DFT results

Calculations on Mg2Zn2Se3Te (P3m1) with DFT (PBEsol) yield a density of 4.396 g/cm^3, a mean distance to the closest neighbouring atom of 2.524 Å, a lattice parameter a of 4.148 Å, a cell parameter along the c axis of 13.79 Å and a mean distance d_avg of the 4 nearest atoms from the Mg site of 2.609 Å.
With r2SCAN meta-GGA, we obtain for Au5Zn3 (P4/mmm) (at 20 GPa) a density of 16.95 g/cm^3, a mean distance to the closest neighbouring atom of 2.603 Å, a distance from gold to the closest atom in its first coordination shell of 2.593 Å and a volume change of -10.31 %.
Calculations on RhFe (No. 141) with r2SCAN meta-GGA yield a density of 9.836 g/cm^3, a mean distance to the closest neighbouring atom of 2.578 Å, a lattice parameter a of 3.645 Å, a cell parameter along the c axis of 8.068 Å and a mean distance d_avg of the 12 nearest atoms from the Fe site of 2.671 Å.
With r2SCAN meta-GGA, we obtain for ScHfYTi5 (No. 38) a density of 5.635 g/cm^3, a mean distance to the closest neighbouring atom of 2.949 Å, a lattice parameter a of 4.806 Å, a b lattice parameter of 6.272 Å, a cell parameter along the c axis of 10.79 Å and a mean distance d_avg of the 12 nearest atoms from the Y site of 3.101 Å.